Computed values

IrB [Cmcm], (100) surface, 8.1 Å film by DFT-r2SCAN -> average nearest-neighbor distance ⟨dNN⟩ 2.070 Å, film thickness measured between the outermost atomic centers 5.857 Å, shortest interatomic contact 2.051 Å
thortveitite (scandium disilicate) [C2/m], Li_Sc center, 1 of 8 replaced by DFT-PBEsol -> total spin magnetic moment of the cell 2 Bohr magnetons, largest atomic spin magnetic moment 0.313 Bohr magnetons
ZnTiN2 [Pna21], (010) surface, 6.5 Å film by DFT (LDA) (remark: doubtful: it includes the strain energy of another functional's geometry) -> surface energy σ 1.89 J/m^2
monoclinic Pb₄SnSe₄Te [Cm], (010) facet, 4.3 Å thick film by DFT-HSE06 -> conduction band minimum below the vacuum level 3.12 eV
NiTi2O5 [Cmcm] by r2SCAN+rVV10 -> largest atomic spin magnetic moment 1.663 Bohr magnetons
rhombohedral TiMoC [R3m], (11-20) facet, 4.5 Å thick film by DFT-HSE06 -> theoretical band gap 0.00 eV
triclinic Pt₃Pd₇ [P-1], Au_Pd center (site 1 of 4), 1 of 21 replaced by SOGGA11 -> average DOS within approximately ±0.4 eV of the Fermi level 1.636 states/eV per atom
orthorhombic K₂AgVSe₄ [Fddd], (100) facet, 7.3 Å thick film by HISS -> net spin moment 0.10 μB/atom
Y2LuScO6 [P21/c], (010) surface, 10.9 Å film by DFT-PBEsol -> surface energy σ 1.40 J/m^2
rhombohedral LaCr₆S₈ [R-3] by OFR2 -> average DOS within approximately ±0.4 eV of the Fermi level 0.451 states/eV per atom
tetragonal Al₄CN₂O [I-42m], neutral N_C center, 40-atom host supercell, chemical potentials taken from the elemental phases by r2SCAN+D4 -> formation enthalpy -1.45 eV
rhombohedral Ta₂W₃S₉Se [R3m], neutral V_S center (site 5 of 9), 45-site supercell by DFT-r2SCAN -> average DOS within approximately ±0.4 eV of the Fermi level 0.231 states/eV per atom
Ta₂WCo₉, (0001) thin film, thickness ≈ 12 Å, indexed as {111} in the underlying cubic cell, Rh substituted for the outermost Co by DFT-PBEsol -> average DOS within approximately ±0.2 eV of the Fermi level 0.976 states/eV per atom
Ti2TaNi2Al5 [P4/mbm], neutral Al vacancy (next to 4 Al, 4 Ni and 4 Ti), 40-atom cell, from the pure elements by r2SCAN+rVV10 -> formation enthalpy 1.60 eV
Zr3SSe3Te2 [P3m1] by HSE06+D3(BJ) -> average DOS within approximately ±0.4 eV of the Fermi level 0.156 states/eV per atom
HgZnTe2 [I-42d], (110) surface, 6.7 Å film by HSE12s -> ionisation energy 5.59 eV
rhombohedral Mg₃RhZn₈ [R3m] by DFT-PBEsol -> elastic modulus C44 60.80 GPa, VRH Poisson's ratio 0.245
rhombohedral In₃Te₂ [R-3m] by DFT-PBEsol -> wavenumber of the lowest-lying optical phonon at the Brillouin zone centre (negative if imaginary) 60.94 cm⁻¹
trigonal YAuSi [P31m], neutral V_Si center (next to 6 Au and 3 Y), 27-site supercell by HSE12s -> average DOS within approximately ±0.4 eV of the Fermi level 0.240 states/eV per atom
tetragonal BaMg₂Si₂ [I4/mmm], (100) facet, 13.8 Å thick film by DFT-PBEsol -> theoretical band gap 0.00 eV
trigonal HgZn₅S₅Se [P3m1], Te_S center (site 5 of 5), 1 of 20 replaced by DFT-r2SCAN -> a 3.911 Å, unit-cell parameter c 19.42 Å, average of the 4 shortest interatomic distances from the doping site 2.564 Å, relative variation of the volume per atom 1.717 %
orthorhombic Ni₂AuZn [Pmmn], (100) facet, 8.5 Å thick film by PBEsol+DMFT (remark: doubtful: the cells may differ in a second way, such as a distortion that only some of them made, so their differences needn't come from the stated change) -> ratio of the quasiparticle effective mass to the band mass 2.163
monoclinic SrHOBr [C2/m], (010) facet, 8.5 Å thick film by DFT-HSE06 -> film thickness measured between the outermost atomic centers 7.316 Å, shortest interatomic contact 0.955 Å
trigonal MnNiCl₆ [P-31m], neutral Hᵢ center, 24-site supercell by LC-ωPBE -> theoretical maximum gap around the Fermi energy 6.460 eV, theoretical E_LUMO − E_HOMO 6.460 eV, total spin magnetic moment of the cell 16 Bohr magnetons, largest atomic spin magnetic moment 3.748 Bohr magnetons